DFT-PBEsol predicts that W5Si3 (space group I4/mcm) (W5Si3 prototype, [001] tensile loading, all other stresses zero) (remark: the same calculation in r2SCAN missed its lab check; in r2SCAN an instability sets in before the peak) has a tensile σ_ideal (first true-stress peak) of 33.7 GPa.

HSE06 on r2SCAN geometries predicts that BeSe (space group F-43m) (under uniaxial tension along [100], all other stress components relaxed) (remark: the same calculation in r2SCAN missed its lab check; in r2SCAN an instability sets in before the peak) has an ideal strength in tension, estimated at the strain where the r2SCAN stress peaks of 37.4 GPa.

DFT-PBEsol gives Ag (space group Fm-3m) (under uniaxial tension along [100], all other stress components relaxed) (remark: the same calculation in r2SCAN missed its lab check; in r2SCAN an instability sets in before the peak) a tensile σ_ideal (first true-stress peak) of 16.4 GPa.

DFT (r2SCAN) predicts that ordered Sn-for-Ru substitution (1 per 16 Ru sites) in Ru (space group P63/mmc) (neutral Ru15Sn supercell, space group P-6m2, uniaxial tension along [0001], all other stress components relaxed) (remark: not checked against measurements; run without spin, though a magnetic state lies lower at the highest stress; earlier instabilities weren't tested; the pure host has one before its peak) has a tensile σ_ideal (first true-stress peak) of 31.4 GPa, an ε_eng at peak tensile stress of 11.2 % and a change in ideal tensile strength relative to the pure host of -31.0 %.

RPBE gives Ti2AlC (space group P63/mmc) (MAX phase, tensile loading along [2-1-10] under uniaxial-stress conditions) (remark: the same calculation in r2SCAN missed its lab check) a tensile σ_ideal (first true-stress peak) of 29.8 GPa.